First-principles data

Compound  Symmetry  Method  Result
Na<sub>2</sub>C<sub>2</sub>O<sub>4</sub>N<sub>8</sub>·3H<sub>2</sub>O  C2, no. 5  r²SCAN  average self-force constant of Na 52 N/m; average self-force constant of C 741 N/m; average self-force constant of O 453 N/m; average self-force constant of N 641 N/m; average self-force constant of H 277 N/m
cobalt niobium sulfide (CoNb<sub>2</sub>S<sub>6</sub>)  P-1, no. 2  r2SCAN+rVV10  average self-force constant of Co 200 N/m; average self-force constant of Nb 272 N/m; average self-force constant of S 157 N/m
LaBiO3  Pnma  r²SCAN  average self-force constant of La 159 N/m; average self-force constant of Bi 251 N/m; average self-force constant of O 116 N/m
LaYO2(O2)  Cm  r²SCAN  average self-force constant of La 232 N/m; average self-force constant of Y 206 N/m; average self-force constant of O 167 N/m
strontium lutetium oxide (SrLu<sub>2</sub>O<sub>4</sub>)  Pnma, no. 62  r²SCAN  average self-force constant of Sr 126 N/m; average self-force constant of Lu 249 N/m; average self-force constant of O 155 N/m
Ca<sub>2</sub>Mg<sub>2</sub>As<sub>2</sub>O  I4/mmm, no. 139  r²SCAN  average self-force constant of Ca 88 N/m; average self-force constant of Mg 106 N/m; average self-force constant of As 104 N/m; average self-force constant of O 133 N/m
VO(S<sub>2</sub>O<sub>7</sub>)(SO<sub>4</sub>)  P-1, no. 2  r2SCAN+rVV10  average self-force constant of V 609 N/m; average self-force constant of S 993 N/m; average self-force constant of O 356 N/m
bismuth rhodium selenide (BiRhSe)  P2<sub>1</sub>3, no. 198  r²SCAN  average self-force constant of Bi 169 N/m; average self-force constant of Rh 189 N/m; average self-force constant of Se 145 N/m
TbCu(SO4)(OH)3  Pnma  r²SCAN  average self-force constant of Tb 236 N/m; average self-force constant of Cu 233 N/m; average self-force constant of H 277 N/m; average self-force constant of S 1229 N/m; average self-force constant of O 377 N/m
AuSiF6  P-1  r2SCAN+rVV10  average self-force constant of Au 216 N/m; average self-force constant of Si 596 N/m; average self-force constant of F 188 N/m
magnesium zinc tungsten nitride (MgZn<sub>2</sub>WN<sub>4</sub>)  I-42m, no. 121  r²SCAN  average self-force constant of Mg 161 N/m; average self-force constant of Zn 141 N/m; average self-force constant of W 786 N/m; average self-force constant of N 286 N/m
Sr<sub>2</sub>GaSbSe<sub>5</sub>  Cmc2<sub>1</sub>, no. 36  r2SCAN+rVV10  average self-force constant of Sr 64 N/m; average self-force constant of Ga 145 N/m; average self-force constant of Sb 101 N/m; average self-force constant of Se 89 N/m
Sm3SbO7  Cmcm  r²SCAN  average self-force constant of Sm 214 N/m; average self-force constant of Sb 577 N/m; average self-force constant of O 191 N/m
Na<sub>2</sub>WTe<sub>4</sub>O<sub>12</sub>  C2/c, no. 15  r²SCAN  average self-force constant of Na 47 N/m; average self-force constant of W 749 N/m; average self-force constant of Te 421 N/m; average self-force constant of O 215 N/m
manganese iron germanide (Mn<sub>3</sub>Fe<sub>2</sub>Ge<sub>3</sub>)  P6<sub>3</sub>/mcm, no. 193  r²SCAN  average self-force constant of Mn 107 N/m; average self-force constant of Fe 147 N/m; average self-force constant of Ge 166 N/m
intermetallic Zr<sub>6</sub>Ir<sub>7</sub>Al<sub>16</sub>  Fm-3m, no. 225  r²SCAN  average self-force constant of Zr 140 N/m; average self-force constant of Ir 193 N/m; average self-force constant of Al 150 N/m
YBO<sub>2</sub>Te  Cmc2<sub>1</sub>, no. 36  r²SCAN  average self-force constant of Y 140 N/m; average self-force constant of B 673 N/m; average self-force constant of O 418 N/m; average self-force constant of Te 81 N/m
Tl(NH3)2Cl  C2/c  r2SCAN+rVV10  average self-force constant of Tl 52 N/m; average self-force constant of N 789 N/m; average self-force constant of H 268 N/m; average self-force constant of Cl 32 N/m
sodium lithium iron oxide (Na<sub>2</sub>Li<sub>3</sub>FeO<sub>4</sub>)  Pnnm, no. 58  r2SCAN+U  average self-force constant of Na 54 N/m; average self-force constant of Li 91 N/m; average self-force constant of Fe 375 N/m; average self-force constant of O 168 N/m
rubidium iron fluoride (Rb<sub>2</sub>FeF<sub>5</sub>)  Pnma, no. 62  r2SCAN+U  average self-force constant of Rb 41 N/m; average self-force constant of Fe 343 N/m; average self-force constant of F 98 N/m
4H-SnS2  P63mc  r2SCAN+rVV10  average self-force constant of Sn 181 N/m; average self-force constant of S 126 N/m
AuSb<sub>2</sub>F<sub>12</sub>  P-1, no. 2  r2SCAN+rVV10  average self-force constant of Au 214 N/m; average self-force constant of Sb 779 N/m; average self-force constant of F 163 N/m
Ca<sub>3</sub>PI<sub>3</sub>  I4<sub>1</sub>32, no. 214  r2SCAN+rVV10  average self-force constant of Ca 73 N/m; average self-force constant of P 105 N/m; average self-force constant of I 48 N/m
Li2B4O7  I41cd  r²SCAN  average self-force constant of Li 55 N/m; average self-force constant of B 614 N/m; average self-force constant of O 440 N/m
Bi<sub>2</sub>O<sub>2</sub>Te  I4/mmm, no. 139  r²SCAN  average self-force constant of Bi 111 N/m; average self-force constant of O 107 N/m; average self-force constant of Te 52 N/m
C<sub>2</sub>H<sub>5</sub>LiS  P2<sub>1</sub>/c, no. 14  r2SCAN+rVV10  average self-force constant of Li 62 N/m; average self-force constant of C 616 N/m; average self-force constant of H 213 N/m; average self-force constant of S 301 N/m
Ca<sub>2</sub>BN<sub>2</sub>H  Pnma, no. 62  r²SCAN  average self-force constant of Ca 116 N/m; average self-force constant of B 595 N/m; average self-force constant of N 359 N/m; average self-force constant of H 44 N/m
Co2InSnO6  R3  r2SCAN+U  average self-force constant of Co 304 N/m; average self-force constant of In 261 N/m; average self-force constant of Sn 413 N/m; average self-force constant of O 220 N/m
AgPO<sub>3</sub>  P2<sub>1</sub>/c, no. 14  r²SCAN  average self-force constant of Ag 50 N/m; average self-force constant of P 983 N/m; average self-force constant of O 364 N/m
brownmillerite Sr<sub>2</sub>In<sub>2</sub>O<sub>5</sub>  -  r²SCAN  average self-force constant of Sr 111 N/m; average self-force constant of In 294 N/m; average self-force constant of O 155 N/m
Na<sub>4</sub>Cd<sub>2</sub>Si<sub>3</sub>O<sub>10</sub>  C2/c, no. 15  r²SCAN  average self-force constant of Na 64 N/m; average self-force constant of Cd 149 N/m; average self-force constant of Si 728 N/m; average self-force constant of O 290 N/m
cadmium gallium chloride (CdGa<sub>2</sub>Cl<sub>8</sub>)  C2/m, no. 12  r2SCAN+rVV10  average self-force constant of Cd 90 N/m; average self-force constant of Ga 236 N/m; average self-force constant of Cl 93 N/m